DFT results

At the VASP (PBEsol, Makov-Payne) level, polar HfO₂ with an O3c vacancy next to Ta and Y (Δμ(O) = −2 eV) shows a first-electron thermal trap depth below the CBM of 2.07 eV, a relaxation energy of the first added electron of 0.928 eV, a correlation energy (U) of 0.565 eV and a binding energy Eb of 0.0944 eV.